Computed values

Crystal & Symmetry & Functional & Remark & Result \\
\hline
CuAl & Cmme & r2SCAN & doubtful & density of electronic states g(E) within roughly 0.2 eV on either side of the Fermi level 0.234 states/eV per atom \\
tetragonal Al₅P₂AsN₂ & I4̄m2 & LDA & - & E_f -0.82 eV atom⁻¹ \\
Rh4SbAs3Se4 & R3 & HSE06 & - & average volume per atom 18.0 Å³ per atom \\
Ga5As4Sb & I-4m2 & PBEsol & - & lowest zone-center optical phonon frequency (negative if imaginary) 48.21 1/cm; direction-averaged lattice contribution to the thermal conductivity at 300 K 19.34 W/m-K; phonon thermal conductivity perpendicular to the c-axis at 300 K 22.05 W/m-K; average κL at 300 K (isotopically pure) 19.65 W/m-K \\
NiCdGa & Amm2 & LDA & - & average volume per atom 16.2 Å³ per atom \\
orthorhombic Li₂MgBr₂Cl₂ & Cmmm & r²SCAN+D3(BJ)-ATM & - & ⟨ε∞⟩ 3.010; static refractive index n(0) averaged over directions 1.735 \\
tetragonal HgZnPb₂Bi₄ & I4̄ & LDA & - & lowest zone-center optical phonon frequency (negative if imaginary) 12.47 1/cm \\
rhombohedral CaGa₂B₂O₇ & R32 & r2SCAN & - & E_f -2.53 eV atom⁻¹ \\